TlBi3Te2I6 (C2), (20-1) surface by r²SCAN+rVV10 => E_surf 0.22 J/m²
CdTc2O8 (P-3m1) by DFT-HSE06 => computed band gap 4.62 eV
Cd3Cu9O16 (P-4) by r²SCAN+U (remark: the magnetic order is undecided) => highest magnetic moment on any atom 0.72 μ_B, magnetic polarization J 0.04 T, energy by which FM order is favored over the best competing order 0.0 meV per magnetic atom
ordered NiSb0.5As0.5 (P-6m2) by r²SCAN, intrinsic part, bands filled at 300 K (remark: two meshes differ by 41) => SHC for spin along the spin-current direction (r2SCAN) 9 ħ/e S/cm
BaSbTe3 (P2_1/c) by DFT-r2SCAN => bulk modulus K 21 GPa
Al4Zr2Ho3 (P6_3/mcm) by DFT-r2SCAN => formation energy from the elements -0.36 eV atom⁻¹
LiGaAl2GeAs4 (R3m) by DFT-HSE06 => computed direct band gap 1.23 eV
(02-21)-oriented rhombohedral perovskite GaLaO3 surface by DFT-r2SCAN => E_surf 1.33 J/m²
CH2 (P2_1/m) by HSE06+D3 => formation energy from the elements -0.20 eV atom⁻¹
OsRe3SrSi2 (Amm2) by DFT-r2SCAN => formation energy from the elements -0.30 eV atom⁻¹
UAgS3 (R3c) by DFT-r2SCAN => mean atomic volume 23.2 Å³/atom
orthorhombic VCaO3 by r²SCAN+U => highest magnetic moment on any atom 0.75 μ_B, magnetic polarization J 0.00 T, energy by which FM order is favored over the best competing order -35 meV per magnetic atom
BiKTeSe (R3m), temperature: 900, bands: hse06, carriers: holes, doping: 19 by strained cells' levels (r²SCAN, without spin-orbit coupling) => valence-band deformation potential 1.7 eV
CuAgB2Se4 (P222_1) by DFT-HSE06 => computed band gap 2.44 eV
IBr (Cmcm) by HSE06+D3 => computed band gap 2.43 eV
Mg2Te13 (C2) by r²SCAN+rVV10 => mean atomic volume 32.8 Å³/atom
AcHO (R-3m) by DFT-r2SCAN => D_calc 7.62 g/cm³, ΔE vs. competing phases -62 meV atom⁻¹, cohesion energy 5.26 eV atom⁻¹
InTl3Te4 (I-42m) by r²SCAN+rVV10 => D_calc 7.81 g/cm³, ΔE vs. competing phases 8 meV atom⁻¹, cohesion energy 2.83 eV atom⁻¹
Au3Sc3Sb4 (I-43d) by r²SCAN+rVV10 => G 39 GPa, Young's modulus 102 GPa
(100)-oriented ordered SnTe0.8Se0.2 surface (I4/m) by r²SCAN+rVV10 => E_surf 0.38 J/m²
Ti4O7 (P1) by r²SCAN+U => bulk modulus K 187 GPa
calcite-type GaBO3, temperature: 300 by DFT-HSE06 => κ_ph at 300 K along the most thermally conductive direction, from the BTE at the HSE06 level 15.81 W m⁻¹ K⁻¹, average isotopically pure lattice thermal conductivity at 300 K (BTE, HSE06) 15.92 W m⁻¹ K⁻¹, four-phonon scattering fraction for heat-carrying phonons at 300 K (BTE, HSE06) 3.0 %, cutoff MFP giving half of the total lattice thermal conductivity at 300 K by the BTE with the HSE06 hybrid functional 34.1 nm, lattice contribution to the a-axis thermal conductivity at 300 K (HSE06 + BTE) 15.53 W m⁻¹ K⁻¹, lattice thermal conductivity κ_b at 300 K from HSE06 BTE calculations 15.53 W m⁻¹ K⁻¹
wurtzite BeTe (P6_3mc), temperature: 300 by DFT-HSE06 => lattice thermal conductivity along the c axis at 300 K (BTE, HSE06) 65.16 W m⁻¹ K⁻¹
InYLuSbO7 (Imma) by DFT-r2SCAN => D_calc 7.29 g/cm³, cohesion energy 5.77 eV atom⁻¹
K2GaAlSe4 (C2/c) by DFT-r2SCAN => net spin moment 0.00 Bohr magnetons per atom
Be4SiAs2Se3 (I-4m2) by DFT-HSE06 => computed direct band gap 2.23 eV, computed E_g^SOC 2.08 eV
(100)-oriented In6CdAs4Se4 surface (F-43m) by r²SCAN+rVV10 (remark: may be polar) => E_surf 0.74 J/m²
Pt3Ni3Co2Fe (C2) by DFT-r2SCAN => D_calc 13.76 g/cm³, ΔE vs. competing phases 48 meV atom⁻¹, density of states at the Fermi level 0.72 per eV per atom
DyMgSn (I4/mmm) by DFT-r2SCAN => D_calc 6.67 g/cm³, ΔE vs. competing phases -65 meV atom⁻¹, density of states at the Fermi level 0.33 per eV per atom
ordered InAs0.25P0.75 (P-43m) by DFT-r2SCAN => clamped-ion permittivity ε_∞ computed with the r2SCAN functional 10.25
LaLi3I6 (C2/m) by r²SCAN+rVV10 => formation energy from the elements -1.49 eV atom⁻¹
Tl3La4 (R-3) by DFT-r2SCAN => net spin moment 0.00 Bohr magnetons per atom